Crystal & Symmetry & Method & Calculated VBM–CBM gap [eV] \\
\hline
Re3Tl2Se6 & C2/c & HSE06 & 1.54 \\
ScSb & Pm-3m & HSE06 & 0.00 \\
GaZr3 & P4_2/n & r2SCAN & 0.00 \\
Al11O15N & P1 & HSE06 & 6.00 \\